DFT results

Q: What does r²SCAN with HSE06 band edges give for K on Ba's site in Ruddlesden-Popper Ba2ZrO4 (I4/mmm)?
A: The charge-state transition level (−/0) referenced to the VBM is 0.84 eV and the charge-state transition level (−/0) under the CBM is 3.76 eV.

Task: estimate the r²SCAN with HSE06 band edges result for a hafnium-site vacancy in α-NaFeO2-type SrHfN₂ (remark: further charges may be stable).
Answer: charge-state transition level (2+/4+) referenced to the VBM 0.36 eV, charge-state transition level (2+/4+) under the CBM 0.83 eV, charge-state transition level (4−/2+) referenced to the VBM 0.86 eV and charge-state transition level (4−/2+) under the CBM 0.33 eV

Q: What does r²SCAN with HSE06 band edges give for Cr on Cu's site in Cu3Ga3SiSe8 (P-4) (site 1a at 0 0 0)?
A: The charge-state transition level (0/+) referenced to the VBM is 0.93 eV and the charge-state transition level (0/+) under the CBM is 1.05 eV.

Task: estimate the HSE06 result for Li on Hg's site in CsLiHgTe2 (I-4m2).
Answer: charge-state transition level (−/+) referenced to the VBM 0.15 eV and charge-state transition level (−/+) under the CBM 1.35 eV

Task: estimate the HSE06 result for the complex formed by interstitial fluorine and substitutional carbon in diamond-cubic germanium (Fd3̄m, No. 227).
Answer: charge-state transition level (−/+) referenced to the VBM 0.25 eV and charge-state transition level (−/+) under the CBM 0.49 eV

Task: estimate the r²SCAN+rVV10 with HSE06 band edges result for an antimony antisite on the copper site in rhombohedral CuSbS₃ (R3̄, No. 148) (remark: further charges may be stable).
Answer: charge-state transition level (+/2+) referenced to the VBM 0.83 eV, charge-state transition level (+/2+) under the CBM 0.04 eV, charge-state transition level (0/+) referenced to the VBM 0.86 eV and charge-state transition level (0/+) under the CBM 0.01 eV

Q: What does PBE0 give for Hf on Si's site next to a vacancy of O in α-quartz SiO2 (P3221) (remark: at or just beyond a band edge in HSE06)?
A: The charge-state transition level (2−/−) referenced to the VBM is 8.31 eV and the charge-state transition level (2−/−) under the CBM is 0.23 eV.

Q: What does PBE0 give for yttrium substituting for hafnium in m-hafnium(IV) oxide (remark: the host may rearrange around Y_Hf(+1))?
A: The charge-state transition level (0/+) referenced to the VBM is 0.63 eV.